When Mg vacancy in BaCaMgAsP [Cmc21] is calculated with r²SCAN+rVV10 with HSE06 band edges (remark: further charges may be stable), the number of unpaired electrons (q = +4) is 0.00, the number of unpaired electrons (q = +3) is 1 and the number of unpaired electrons (q = -2) is 0.00. We ran r2SCAN on the (110) facet of L12 Ni3Pt (terminated by half a plane of Ni, with NiPt beneath) and found that its magnetization integrated within the sphere around each topmost Ni atom is 0.94 μB and its magnetization integrated within the sphere around each topmost Pt atom is 0.35 μB.